Simulation summary

| crystal | symmetry | case | functional | remark | result | observed |
|---|---|---|---|---|---|---|
| hexagonal AlRh3 | P6_3/mmc | - | SevenNet-l3i5 (machine-learned potential) | - | volume per atom 14.1 Å^3/atom | - |
| BiSbTe3 | P2/m | sheet, 2 layers | optB88-vdW | - | electron affinity χ 4.58 eV | - |
| K4NaCl5 | I4/m | (001) surface, 12.3 Å film | PBEsol | - | mean nearest-neighbour distance 2.949 Å; geometric slab thickness excluding atomic radii 9.255 Å; min. internuclear distance 2.842 Å | - |
| β-Si3N4(0001) surface | - | 5.9 Å thick layer | PBE+D3(BJ) | doubtful: it includes the strain energy of another functional's geometry | E_surf 2.91 J/m² | Si3N4 (phase not stated): mean surface energy 1.8 J/m² (clean powder) |
| MgO | - | (0001) film, ≈11 Å thick, Mg → Zn substitution at the outermost Mg sites | LDA | - | electron affinity χ 3.95 eV | - |
| Al2NP | R3m | O substituting for N, 25% O | rVV10 | - | computed HOMO-LUMO energy gap ΔEHL 0.000 eV | - |
| 2H-NbS2 | - | sheet, layer count 1 | PBE+D3(BJ) | - | DOS within ~0.2 eV of EF 0.858 states/eV per atom | - |
| trigonal HgPt2Te3 | P-3m1 | - | optB88-vdW | - | DOS within ~0.4 eV of EF 0.270 states/eV per atom | - |
| Mg2ZnCdW4O16 | C2 | - | PBEsol | - | formation enthalpy -2.23 eV atom⁻¹ | - |
| trigonal AlInPAs | P3m1 | - | rev-vdW-DF2 | - | computed lowest direct bandgap 0.550 eV | - |
| orthorhombic AlGa4P5 | Imm2 | - | PBE | without LO-TO splitting | top zone-centre optical mode 428 1/cm | - |
| trigonal Al2AsBi(11-20) surface | P3m1 | 10.7 Å thick layer | PBE+D3 | doubtful: it includes the strain energy of another functional's geometry | E_surf 0.48 J/m² | - |
| La2Al2I | P63/mmc | (11-20) surface, 6.5 Å film | PBEsol | - | E_surf 0.97 J/m² | - |
| rhombohedral W2S3Se | R3m | - | HSE03 | - | computed maximum gap around the Fermi energy 1.188 eV; computed HOMO-LUMO energy gap ΔEHL 1.188 eV | - |
| Fe | Fm-3m | (111) surface, 9.8 Å film | SCAN | doubtful | DOS within ~0.2 eV of EF 1.671 states/eV per atom | - |
| hexagonal Sr2BaCl6 | P-6 | - | PBEsol | - | transverse acoustic velocity vT in polycrystalline form 2.172 km/s; ΘD (elastic) 245.3 K | - |
| rock-salt VC | Fm-3m | P substituting for C, 1 in 16 | MACE-MPA-0 (machine-learned potential) | - | ΔE_sub 0.62 eV | - |
| marcasite-type RuSb2 | Pnnm | Cu substituting for Ru, under -2.4% of biaxial strain in the (001) plane, 1 in 8 | PBE | - | computed HOMO-LUMO energy gap ΔEHL 0.000 eV | - |
| rhombohedral PbHgSTe(11-20) surface | R3m | 9.6 Å thick layer | PBEsol+D3(BJ) | doubtful: it includes the strain energy of another functional's geometry | E_surf 0.45 J/m² | - |
| SnSi7Ge8 | P1 | neutral Si vacancy (site 6 of 7), 32-atom cell | PBE | - | mean radial displacement of the defect's first coordination shell (positive outward) -0.304 Å; largest displacement magnitude among host-lattice atoms 0.525 Å | - |
| tetragonal IrTiO4(100) surface | I-4m2 | 7.7 Å thick layer | PBEsol | - | DOS within ~0.2 eV of EF 0.349 states/eV per atom | - |
| wurtzite InP(11-20) surface | P6_3mc | 14.7 Å thick layer | PBEsol | - | electron affinity χ 4.27 eV | InP (cubic, F-43m): electron affinity 4.4 eV |
| R-Nb2O5 | C2/m | (100) surface, 19.3 Å film | LDA | - | electron affinity χ 4.86 eV | Nb2O5 (phase not stated): electron affinity 4.25 eV (from conduction band minimum versus vacuum) |
| tetragonal GeSi5N8 | I-4 | O_N (next to 1 Ge and 2 Si), substitution level 1/16 | PBE | - | net spin magnetization integrated over the cell 1 μB; largest on-site spin moment 0.225 μB | - |